Calculated properties

r2SCAN+D3(BJ) predicts that CdCa2I6 (P-31m, no. 162) has a heat of formation of -1.72 eV per atom.
PBEsol predicts that Cd2GaZr (I4/mmm, no. 139) (in the unit cell of ZrGaTl2) (remark: without LO-TO splitting) has an ω_max(Γ) of 163 cm-1.